the reaction SiH4* → SiH3* + H* on Ni/Si-terminated NiSi(111) precovered with 1.9 (EtCp) per nm², 1.54 nm² cell by RPBE//rev-vdW-DF2 (remark: an adsorbed state may be short-lived; the saddle has no imaginary mode on a rigid slab; the reactant is unbound in this method, so this means little) -> forward activation barrier from the adsorbed reactant 0.38 eV
a-GaZnO (Ga:Zn = 1:5), O atom (bonded to 1 Ga and 2 Zn; 3.47 Å from the defect) at an O vacancy (charge +2; the missing O was bonded to 4 Zn; nearest metals Zn at 2.1 Å, Zn at 2.6 Å, Zn at 2.7 Å, Zn at 2.8 Å and Zn at 3.4 Å) by HSE06 on r²SCAN geometries (remark: such values missed their lab check; a learned potential made the glass) -> ¹⁷O C_Q 5.23 MHz